Calculated properties

Na2UF8 [I4/mmm] by r2SCAN with HSE06 band edges (remark: only lower bounds) -> p type limit above valence band 2.01 eV
Ga$_4$BaO$_7$ [Pmn2$_1$] by r2SCAN with HSE06 band edges -> p type limit above valence band 1.35 eV